DFT results

r2SCAN meta-GGA run on copper (Fm3̄m, no. 225), free-standing [100] NW (diameter 1.35 nm), periodic cell containing 45 atoms finished: DOS at EF = 0.279 states/(eV atom)
RPBE on rescaled r²SCAN geometries run on iridium (Fm3̄m, no. 225), freestanding 0.44 nm (111) film, 2 monolayers finished: DOS at EF = 1.54 states/(eV atom)